Simulation summary

At the r2SCAN with HSE06 band edges level, the point defect H_i in Al7 N8 Sc1 [#8] (defect formation energy minimized over growth conditions) shows a defect formation energy ΔHD,q (q = +1, EF = EV) of -1.13 eV and a defect formation energy ΔHD,q (q = -1, EF = EV) of 5.58 eV.

According to r2SCAN with HSE06 band edges, O vacancy in Sr2YSbO6 [P21/c] (site 4e at 0.19 0.02 0.27, in the growth that favours it most) (remark: further charges may be stable) has a defect formation energy ΔHD,q (q = +2, EF = EV) of -3.86 eV, a defect formation energy ΔHD,q (q = +1, EF = EV) of -1.13 eV and a defect formation energy ΔHD,q (q = 0, EF = EV) of 1.71 eV.

At the r2SCAN+rVV10 with HSE06 band edges level, the point defect V_Ti in Ba1 S4 Sr1 Ti1 [#11] (defect formation energy minimized over growth conditions) (remark: further charges may be stable) shows a defect formation energy ΔHD,q (q = -4, EF = EV) of 10.20 eV.

At the r2SCAN with HSE06 band edges level, the point defect Mo_i in Mo4 O15 Y2 [#14] (defect formation energy minimized over growth conditions) shows a defect formation energy ΔHD,q (q = +6, EF = EV) of -8.30 eV, a defect formation energy ΔHD,q (q = +5, EF = EV) of -7.92 eV, a defect formation energy ΔHD,q (q = +4, EF = EV) of -6.76 eV, a defect formation energy ΔHD,q (q = +3, EF = EV) of -5.07 eV and a defect formation energy ΔHD,q (q = +2, EF = EV) of -1.82 eV.

At the r2SCAN with HSE06 band edges level, the point defect S_N in zinc cyanamide [#122] (in equilibrium with the host's decomposition products) (remark: further charges may be stable) shows a defect formation energy ΔHD,q (q = +1, EF = EV) of 0.84 eV, a defect formation energy ΔHD,q (q = 0, EF = EV) of 3.67 eV and a defect formation energy ΔHD,q (q = -1, EF = EV) of 6.37 eV.

According to r2SCAN with HSE06 band edges, Pr on Cu's site in Cu2MgTiS4 [I-42m] (in the growth that favours it most) (remark: further charges may be stable) has a defect formation energy ΔHD,q (q = +2, EF = EV) of 0.87 eV, a defect formation energy ΔHD,q (q = +1, EF = EV) of 2.22 eV and a defect formation energy ΔHD,q (q = 0, EF = EV) of 3.88 eV.

According to r2SCAN+rVV10 with HSE06 band edges, the point defect F_Te in Hg1 Mg3 Te4 [#215] (defect formation energy minimized over growth conditions) has a defect formation energy ΔHD,q (q = +1, EF = EV) of 0.62 eV, a defect formation energy ΔHD,q (q = 0, EF = EV) of 2.41 eV and a defect formation energy ΔHD,q (q = -1, EF = EV) of 3.18 eV.

According to r2SCAN+rVV10 with HSE06 band edges, the point defect V_As in As2 K4 Zn1 [#166] (defect formation energy minimized over growth conditions) (remark: further charges may be stable) has a defect formation energy ΔHD,q (q = +1, EF = EV) of -0.43 eV.